DFT results

| Formula | Symmetry | Case | Method | Remark | d(Ti–O) of the most stretched bond at shear strain γ = 24.5% [Å] | d(Ti–O) of the most stretched bond at shear strain γ = 26.2% [Å] | d(Ti–O) of the most stretched bond at shear strain γ = 28% [Å] |
|---|---|---|---|---|---|---|---|
| TiO2 | P42/mnm | rutile-type structure, in shear on (110) along [001], other stresses relaxed | r²SCAN | past the first instability in r2SCAN | 2.153 | 2.188 | 2.228 |